Within r2SCAN+rVV10 with HSE06 band edges, a nickel atom occupying an indium lattice site in In2AsP in I-42d is found to have a no. of unpaired electrons for defect charge 0 of 3 and a no. of unpaired electrons for defect charge -1 of 2.

Within r²SCAN, the (001) Y2Co2In surface in Cmmm (terminated by 2 Y over Co2In) is found to have an electron work function of 3.23 eV.

Within r²SCAN, the (110) surface of HfNbO4 in I41md (ending in 2 O over HfNb) is found to have a sphere-integrated magnetisation of the outermost niobium atoms of 0.33 μB.

Within r2SCAN+rVV10, the (112) surface of KPdPS4 in P42/mnm (ending in half a plane of P over S, from the bulk band edges) is found to have a conduction band minimum below the vacuum level of 3.90 eV.